Simulation summary

Formula & Symmetry & System & Method & Remark & Result \\
\hline
Ag3CuAl2 & No. 156 & - & r²SCAN & - & cell volume per atom 15.9 Å³ per atom \\
FeBi2 & I4/mcm & - & r²SCAN & - & cell volume per atom 23.5 Å³ per atom \\
ScAl4P5 & I-4 & - & GFN1-xTB (tight binding) & - & cell volume per atom 21.4 Å³ per atom \\
BeOsSi & No. 107 & - & PBEsol & - & cell volume per atom 11.3 Å³ per atom \\
Al4PN3 & No. 221 & - & PBEsol & - & ΔH_f -0.57 eV atom⁻¹ \\
NbZn2 & No. 139 & - & HSE06 & - & density of states within about 0.2 eV of the Fermi energy 0.263 states/eV per atom; average v_F 7.742 10⁵ m/s; G_VRH 68.36 GPa; E_Hill 173.7 GPa; Poisson's ratio ν_H in the Hill approximation 0.270; v_L (polycrystal) 5.199 km/s \\
RbVCl6 & No. 12 & - & PBEsol & without LO-TO splitting & highest-frequency Γ mode without LO–TO splitting 344 cm^-1 \\
Ti2NiPd2 & Cm & - & PET-OMat-S (machine-learned potential) & - & bulk modulus B 154 GPa \\
Hf2TiRh9 & No. 164 & - & GAM & - & ΔH_f -0.63 eV atom⁻¹ \\
RbCd2BO3Cl2 & No. 155 & - & HISS & - & average electron effective mass 0.54 m0 \\
Na2Fe2OTe2 & No. 139 & - & HSE06 & - & ΔH_f -1.00 eV atom⁻¹ \\
Ta5Fe & No. 123 & +2.4% biaxial strain in the (100) plane, other dimensions held & HSE06 & - & computed band gap 0.00 eV \\
BaPb3Te4 & Cmmm & - & PBE0 & - & computed E_g^dir 2.052 eV \\
LiGaS2 & No. 122 & - & HSE06 & without LO-TO splitting & highest-frequency Γ mode without LO–TO splitting 375 cm^-1 \\
Ti3TeO5 & No. 157 & - & r²SCAN+D3(BJ) & - & ΔH_f -2.74 eV atom⁻¹ \\
In6GaAs3Sb4 & No. 8 & at 1 GPa & HSE06 & - & computed E_g^dir 0.197 eV \\